Calculated properties

A neutral P atom on N's site in clean Ga-adatom GaN(0001)-(2×2) surface (surface cell area 1.05 nm²) was studied in r²SCAN+rVV10 (remark: this method missed its lab check; includes a rearrangement of the surface), where its segregation energy from layer 6 to layer 4, negative if favorable equals -0.44 eV. Within rev-vdW-DF2//r²SCAN+rVV10, a neutral As atom on N's site in clean Ga-adatom GaN(0001)-(2×2) surface (surface cell area 1.05 nm²) (remark: r2SCAN+rVV10 missed its lab check; includes a rearrangement of the surface) is found to have a segregation energy from layer 6 to layer 4, negative if favorable of -0.50 eV.